HgLaAsO [#129]; PBEsol (remark: doubtful: the cell is unstable against strain in DFT); C11 156.2 GPa; C12 46.70 GPa; C13 46.88 GPa; C33 78.08 GPa; C44 -6.51 GPa
LiAgSe [F-43m]; TASK; computed minimum direct energy gap 1.230 eV
InIr5 [#189]; revTPSS; average volume per atom 15.0 Å^3/atom
Ni3CoF4Br4 [#8]; rVV10 (remark: not the ground state; doubtful); m_h* (harmonic average over directions) 1.107 m0
ZnCaNa2F6 [#225]; HSE06 (remark: without LO-TO splitting); highest-frequency Γ mode without LO–TO splitting 543 cm-1
CdNaSb [#194]; r²SCANh; computed minimum direct energy gap 0.848 eV
BeRbK3P2 [#160]; PET-OMat-S (machine-learned potential); transverse acoustic velocity v_T in polycrystalline form 2.099 km s⁻¹; Debye characteristic temperature from elastic data 215.5 K
ScTi2PtN [I4/mcm]; PBEsol (remark: doubtful: the average over energy may be far from the value at the Fermi level itself, and can even change the other way); electronic density of states near the Fermi level (within about 0.2 eV) 0.453 states/eV per atom
HfZrSnS6 [P312]; rVV10; average volume per atom 23.4 Å^3/atom
ordered Cs1.5Li1.5Sb [#166]; PBEsol; C33 20.93 GPa; C44 7.12 GPa; Voigt-Reuss-Hill Poisson ratio ν_VRH 0.334; v_L (polycrystal) 2.336 km s⁻¹; transverse acoustic velocity v_T in polycrystalline form 1.165 km s⁻¹; Debye characteristic temperature from elastic data 115.7 K
ordered Cd0.5Hg0.5Se [#156]; r2SCAN (remark: without LO-TO splitting); highest-frequency Γ mode without LO–TO splitting 185 cm-1
Hf4C2AsSe [P-6m2]; PET-MAD-S 1.6 (machine-learned potential) (remark: without LO-TO splitting); highest-frequency Γ mode without LO–TO splitting 548 cm-1